{"formula": "AlB3N4", "sg": "Imm2", "case": "at p = 6 GPa", "xc": "r²SCAN+D3(BJ)-ATM", "mean electron mass [electron masses]": 0.51}
{"formula": "CaCuP", "sg": "P6_3/mmc", "case": "uniaxially strained by +3% along [0001], zero transverse strain", "xc": "r²SCAN", "mean distance to the nearest neighbour [Å]": 2.571, "shortest distance from Ca to its first shell of neighbours [Å]": 3.081, "longest distance from Ca to its first shell of neighbours [Å]": 3.081}
{"formula": "Bi2FeAlO6", "sg": "P4/mmm", "xc": "GGA-PBE", "volume [Å³ per atom]": 11.2}
{"formula": "AlAs2Ga3P2", "sg": "Pmm2", "case": "+1% [001] uniaxial strain", "xc": "GGA-PBE", "energy relative to the unstrained cell [meV/atom]": 0.544, "uniaxial stress, positive in tension [GPa]": 0.843}
{"formula": "BiSbTi6", "sg": "P-6m2", "xc": "DFT-LDA", "calculated band gap [eV]": 0.00}
{"formula": "SbSc3Se6", "case": "sheet", "xc": "DFT-LDA", "mean distance to the nearest neighbour [Å]": 2.618, "height between the outermost atoms [Å]": 6.371, "lattice constant a [Å]": 3.808, "lattice constant b [Å]": 6.657, "mean distance from the Sc site to its 6 nearest neighbours [Å]": 2.682}
{"formula": "Cr2MoN4Nb", "sg": "P3m1", "case": "(0001) in-plane biaxial strain of +1%", "xc": "GGA-PBEsol", "density of states within about 0.2 eV of the Fermi level [states/eV per atom]": 0.508, "energy relative to the unstrained cell [meV/atom]": 3.898, "mean in-plane stress, positive in tension [GPa]": 6.910}
{"formula": "AlAs4Ga6N3", "sg": "R3m", "case": "ε_biax = +2% in the (0001) plane, all other strains zero", "xc": "GGA-PBEsol", "mean distance to the nearest neighbour [Å]": 2.175, "shortest distance from N to its first shell of neighbours [Å]": 1.929, "longest distance from N to its first shell of neighbours [Å]": 2.222}
{"formula": "Br2MoP2W", "sg": "P-6m2", "xc": "PBE+D3(BJ)", "lattice constant a [Å]": 3.195, "lattice constant c [Å]": 12.18, "density [g/cm³]": 7.733, "mean distance to the nearest neighbour [Å]": 2.538, "shortest distance from Br to its first shell of neighbours [Å]": 2.630, "longest distance from Br to its first shell of neighbours [Å]": 2.630}
{"formula": "AlLa2O6Ru", "sg": "I4/m", "case": "ε_biax = +1.5% in the (001) plane, all other strains zero", "xc": "GGA-PBEsol", "density of states within about 0.2 eV of the Fermi level [states/eV per atom]": 0.432, "spin polarisation near the Fermi level [%]": -85.59, "largest spin moment on one atom [μB]": 0.711, "energy relative to the unstrained cell [meV/atom]": 6.621, "mean in-plane stress, positive in tension [GPa]": 6.154}
{"formula": "trititanium aluminide", "sg": "P6_3/mmc", "case": "(0001) in-plane biaxial strain of -2.25%", "xc": "GGA-PBEsol", "remark": "without LO-TO splitting", "top optical phonon [cm⁻¹]": 350}
{"formula": "pyrite-type platinum dibismuthide", "sg": "Pa-3", "xc": "GGA-PBE", "remark": "without LO-TO splitting", "top optical phonon [cm⁻¹]": 134}